Calculated properties

Within r2SCAN+rVV10, the band of the antisymmetric C-H stretch of CH3 bonded to N (the lower in wavenumber of 2 such; 2 modes per cell) at the reacting site before the step (O)2Hf(NEtMe)2* + H2O → (O)2Hf(NEtMe)(OH)* + HNEtMe (earlier: Hf(NEtMe)4 binds at O-H and loses NEtMe as HNEtMe, then the grafted group loses NEtMe as HNEtMe to another O-H) on a-SiO₂ surface at a coverage of 4.1 OH/nm² (lateral cell size 1.5 nm²) (remark: such values missed their lab check in r2SCAN+rVV10; one small patch, and a learned potential made the glass) is found to have a lowest harmonic frequency in the band of 2980 cm^-1, a harmonic frequency ω of the band's highest-frequency mode of 3013 cm^-1, a harmonic frequency (E ⊥ surface) of 3013 cm^-1 and an ω_harm (E ∥ surface) of 2984 cm^-1.